crystal	symmetry	system	theory	¹³C isotropic hyperfine parameter a_iso [MHz]	dipolar part of the ¹³C hyperfine interaction, (A∥ − A_iso)/2 [MHz]	net unpaired spin inside the atomic Voronoi polyhedron [electrons]	s-orbital spin population in the atom's PAW sphere [electrons]	p-projected spin magnetization within the atom's PAW sphere [electrons]
4H-silicon carbide	P63mc	C self-interstitial (C(i)), 4H polytype, charge -1, spin 1/2, about Cs symmetry, nucleus: C with 1 C at 1.43 Å and 3 Si at 1.78 to 2.03 Å, part of the defect, 1.43 Å from the atom with the most spin	hybrid DFT (HSE06)	-6.49	11.4	0.088	0.001	0.050